First-principles data

- Y2Cu2Ga(100) surface [Immm], 8.2 Å slab: PBEsol density of electronic states g(E) within roughly 0.2 eV on either side of the Fermi level 0.919 states/eV per atom
- MgSc5Zn4(101) surface [P4/mmm], 9.7 Å slab: HSE06 density of electronic states g(E) within roughly 0.2 eV on either side of the Fermi level 0.636 states/eV per atom
- CuAu-type CuInS2, Ge_Cu, 1/8 substitution: PBEsol substitution energy 2.12 eV
- Hg3InGa2Te3I3 [P31m]: LDA bulk modulus 35 GPa